{"formula": "barium bismuth oxide (BaBi2O4)", "sg": "Fd-3m", "xc": "r²SCAN", "remark": "doubtful", "directionally averaged hole effective mass (harmonic mean) [m0]": 2.780}
{"formula": "Li2RbBrCl2", "sg": "Immm", "case": "-0.8% strain applied along the [010] axis", "xc": "N12-SX", "remark": "doubtful", "directionally averaged hole effective mass (harmonic mean) [m0]": 1.520}
{"formula": "magnesium aluminum bismuth oxide (Mg2AlBiO6)", "sg": "R3", "xc": "vdW-DF2", "remark": "doubtful", "directionally averaged hole effective mass (harmonic mean) [m0]": 2.231}
{"formula": "AsO2", "sg": "C2/m", "xc": "rev-vdW-DF2", "remark": "doubtful", "directionally averaged hole effective mass (harmonic mean) [m0]": 0.969}